Crystal & Case & Method & Remark & Reaction energy of the ligand's uptake [eV] \\
\hline
(110) CuCl surface & reaction Cu* + Cl* + Hdmae(g) → Cu(dmae)* + HCl(g) (dmae = 2-dimethylaminoethoxide) at a top Cu atom (originally bonded to 3 Cl), lateral cell area of 1.60 nm² & rev-vdW-DF2//r²SCAN+rVV10 & not checked against measurements; the whole slab distorted, so it may not be the real surface & 0.24 \\
β-PbF2(111) & reaction Pb(acac)* + F* + Hacac(g) → Pb(acac)2* + HF(g) at a top Pb atom (originally bonded to 7 F), 1.35 nm² cell & RPBE//r²SCAN+rVV10 & not checked against measurements; a state may be metastable; may include a rearrangement of the surface & 0.41 \\
ScF$_{3}$(100) slab at its fivefold-coordinated site & reaction Sc(NMe2)2* + F* + HNMe2(g) → Sc(NMe2)3* + HF(g) at a top Sc atom (originally bonded to 5 F), lateral cell area of 1.62 nm² & RPBE//r²SCAN+rVV10 & not checked against measurements; a state may be metastable; includes a rearrangement of the surface & 1.83 \\
BaF2(111) & reaction Ba(NMe2)* + F* + Ga(NMe2)3(g) → Ba(NMe2)2* + GaF(NMe2)2(g) at a top Ba atom (originally bonded to 7 F), 1.48 nm² cell & rev-vdW-DF2//r²SCAN+rVV10 & not checked against measurements & 1.47 \\
fluorinated bixbyite In2O3(111), with 3.4 F per nm² & reaction In(OCH3)* + F* + CH3OH(g) → In(OCH3)2* + HF(g) at a top In atom (originally bonded to 3 O and 3 F), 1.78 nm² cell & r²SCAN+rVV10 & not checked against measurements & 0.14 \\
amorphous ZrF$_{4}$ model & reaction Zr(C2H5)2* + F* + Zn(C2H5)2(g) → Zr(C2H5)3* + ZnF(C2H5)(g) at a top Zr atom (originally bonded to 6 F), lateral cell area of 1.39 nm² & rev-vdW-DF2//r²SCAN+rVV10 & not checked against measurements; one site of one small amorphous model & 1.53 \\
surface-fluorinated rutile-type SnO$_{2}$(110) with an areal F density of 9.3 nm⁻² & reaction Sn(C2H5)3* + F* + Zn(C2H5)2(g) → Sn(C2H5)4* + ZnF(C2H5)(g) at a top Sn atom (originally bonded to 5 O and 1 F), lateral cell area of 1.29 nm² & r²SCAN+rVV10 & not checked against measurements; a state may be metastable; sensitive to the slab's thickness & 1.29 \\
α-PdCl$_{2}$ (110) surface & reaction Pd* + NMe3(g) → Pd(NMe3)* at a top Pd atom (originally bonded to 4 Cl), lateral cell area of 1.55 nm² & HSE06-D3(BJ)//r²SCAN+rVV10 & not checked against measurements; a state may be metastable & -0.35 \\
F-terminated m-ZrO$_{2}$(-111) (18.0 F nm⁻²) & reaction Zr(Me2amd)* + F* + H(Me2amd)(g) → Zr(Me2amd)2* + HF(g) (Me2amd = N,N'-dimethylacetamidinate) at a top Zr atom (originally bonded to 6 F; already out on the surface, 6.4 Å from its lattice site), after surface restructuring, in a cell of 1.33 nm² & ωB97M-V//r²SCAN+rVV10 & not checked against measurements; includes a rearrangement of the surface; the last uptake includes an O atom's return to its site; the surface has many rebuilt forms, and lower ones may exist; the surface is metastable, as it has a lower form & -0.46 \\
CoCl$_{2}$(10-14) with an extra CoCl$_{2}$ formula unit & reaction Co* + THF(g) → Co(THF)* at the added Co atom (originally bonded to 4 Cl), lateral cell area of 1.49 nm² & r²SCAN+rVV10 & not checked against measurements & -1.40 \\
(101) ZnF$_{2}$ surface & reaction Zn(acac)* + F* + Sn(acac)2(g) → Zn(acac)2* + SnF(acac)(g) at a top Zn atom (originally bonded to 5 F), lateral cell area of 1.32 nm² & rev-vdW-DF2//r²SCAN+rVV10 & not checked against measurements; a state may be metastable & -0.35 \\
GaF$_{3}$(01-12) slab at its fivefold-coordinated site & reaction GaBr2* + F* + SiBr4(g) → GaBr3* + SiFBr3(g) at a top Ga atom (originally bonded to 5 F), lateral cell area of 2.01 nm² & r²SCAN+rVV10 & not checked against measurements; a state may be metastable & 0.35 \\
NiCl$_{2}$(10-14) with an extra NiCl$_{2}$ formula unit & reaction Ni* + Cl* + HBr(g) → NiBr* + HCl(g) at the added Ni atom (originally bonded to 4 Cl), lateral cell area of 1.44 nm² & r²SCAN+rVV10 & not checked against measurements & -0.19 \\
(-111) HfF$_{4}$ surface & reaction Hf(C2H5)2* + F* + C2H6(g) → Hf(C2H5)3* + HF(g) at a top Hf atom (originally bonded to 6 F), lateral cell area of 1.78 nm² & rev-vdW-DF2//r²SCAN+rVV10 & not checked against measurements & 3.02 \\
α-AlF$_{3}$(01-12) with one extra AlF$_{3}$ formula unit & reaction Al* + DME(g) → Al(DME)* (DME = 1,2-dimethoxyethane) at the added Al atom (originally bonded to 5 F), lateral cell area of 1.92 nm² & HSE06-D3(BJ)//r²SCAN+rVV10 & not checked against measurements; a state may be metastable & -1.89 \\
YF$_{3}$(010) with an extra YF$_{3}$ formula unit & reaction Y(CH3)* + F* + CH4(g) → Y(CH3)2* + HF(g) at the added Y atom (originally bonded to 6 F), lateral cell area of 1.66 nm² & ωB97M-V//r²SCAN+rVV10 & not checked against measurements & 3.00 \\
CuCl2(001) & reaction Cu(OH)* + Cl* + H2O(g) → Cu(OH)2* + HCl(g) at a top Cu atom (originally bonded to 4 Cl), 1.67 nm² cell & HSE06-D3(BJ)//r²SCAN+rVV10 & not checked against measurements; a lower magnetic state may exist & 0.56 \\
(10-10) LaCl$_{3}$ surface & reaction La(acnac)2* + Cl* + Hacnac(g) → La(acnac)3* + HCl(g) (acnac = 4-iminopent-2-en-2-olate) at a top La atom (originally bonded to 8 Cl), lateral cell area of 1.96 nm² & r²SCAN+rVV10 & not checked against measurements; a state may be metastable & 0.69 \\
clean CaO(100) slab & reaction Ca(OCH3)* + CH3OH(g) → Ca(OCH3)2* + H* (on O) at a top Ca atom (originally bonded to 5 O), lateral cell area of 1.37 nm² & ωB97M-V//r²SCAN+rVV10 & not checked against measurements & -1.11 \\
(110) CoF$_{2}$ surface & reaction Co(CH3)* + F* + Al(CH3)3(g) → Co(CH3)2* + AlF(CH3)2(g) at a top Co atom (originally bonded to 5 F), lateral cell area of 1.25 nm² & r²SCAN+rVV10 & not checked against measurements & 0.68 \\
amorphous SiO$_{2}$ presenting 1.4 free OH per nm² & reaction Si(Me2amd)2* + H(Me2amd)(g) → Si(Me2amd)3* + H* (on O) (Me2amd = N,N'-dimethylacetamidinate) at a top Si atom (originally bonded to 4 O), lateral cell area of 1.45 nm² & rev-vdW-DF2//r²SCAN+rVV10 & not checked against measurements; a state may be metastable; another Si also takes a fifth neighbour, which the equation doesn't show; one patch of a glass that a learned potential made; the site is in a strained three-membered ring; the surface is metastable, as it has a lower form & 0.30 \\
Y$_{2}$O$_{3}$ (bixbyite), (111) surface, no adsorbates & reaction YCl3* + CH3CN(g) → YCl3(CH3CN)* at a top Y atom (originally bonded to 5 O), lateral cell area of 1.94 nm² & RPBE//r²SCAN+rVV10 & not checked against measurements; a state may be metastable & 0.02 \\
exposed (100) plane of delta-phase ZnCl$_{2}$ & reaction Zn(tfac)* + Cl* + Htfac(g) → Zn(tfac)2* + HCl(g) (tfac = trifluoroacetylacetonate) at a top Zn atom (originally bonded to 4 Cl), lateral cell area of 1.82 nm² & HSE06-D3(BJ)//r²SCAN+rVV10 & not checked against measurements; a state may be metastable & 0.69 \\
(111) CdF$_{2}$ surface & reaction Cd(NMe2)* + F* + Ga(NMe2)3(g) → Cd(NMe2)2* + GaF(NMe2)2(g) at a top Cd atom (originally bonded to 7 F), lateral cell area of 1.50 nm² & HSE06-D3(BJ)//r²SCAN+rVV10 & not checked against measurements; a state may be metastable & 0.35 \\
CuBr(110) & reaction Cu(NH3)* + NH3(g) → Cu(NH3)2* at a top Cu atom (originally bonded to 3 Br), 1.78 nm² cell & ωB97M-V//r²SCAN+rVV10 & not checked against measurements; a state is an ion pair, not a neutral adsorbed molecule; the whole slab distorted, so it may not be the real surface & -0.53 \\
pristine β-Ga$_{2}$O$_{3}$(010) & reaction GaCl3* + CO(g) → GaCl3(CO)* at a top Ga atom (originally bonded to 3 O), lateral cell area of 1.37 nm² & rev-vdW-DF2//r²SCAN+rVV10 & not checked against measurements; a state may be metastable; the surface is metastable, as it has a lower form & 0.18 \\
fluorinated α-Al2O3(0001), with 10.2 F per nm² & reaction Al* + F* + SiI4(g) → AlI* + SiFI3(g) at a top Al atom (originally bonded to 3 F and 3 O), in a rebuilt form of the surface, 1.37 nm² cell & RPBE//r²SCAN+rVV10 & not checked against measurements; the surface has many rebuilt forms, and lower ones may exist & -0.38 \\
(01-12) InF$_{3}$ surface & reaction In(OiPr)2* + F* + iPrOH(g) → In(OiPr)3* + HF(g) at a top In atom (originally bonded to 6 F), lateral cell area of 1.17 nm² & HSE06-D3(BJ)//r²SCAN+rVV10 & not checked against measurements; a state may be metastable & 0.59 \\